{"compound": "Zr5Co6Zn", "space_group": "Immm, #71", "method": "r²SCAN", "density of states at the Fermi level [per eV per atom]": 0.38}
{"compound": "Cu3Ag5", "space_group": "P4mm", "method": "r²SCAN", "real part of the dielectric function at 633 nm": -14, "imaginary part of the dielectric function at 633 nm": 2.8}
{"compound": "ZnRuSbO6", "space_group": "P42nm", "method": "r²SCAN", "Ru quadrupolar coupling magnitude [MHz]": 26.7, "position of the highest-frequency peak in the ruthenium NQR spectrum [MHz]": 7.84, "zz component of the Sb electric-field-gradient tensor in its principal axis system [×10²¹ V/m²]": -3.46, "ηQ(Sb)": 0.08, "Sb quadrupolar coupling magnitude [MHz]": 45.5, "position of the highest-frequency peak in the antimony NQR spectrum [MHz]": 13.6}
{"compound": "Sr5Si2As6", "space_group": "Pbam, #55", "method": "HSE", "computed bandgap energy [eV]": 0.57}